SnVSbO<sub>6</sub> [P-31c] | r2SCAN+U | Curie Weiss temperature -41 K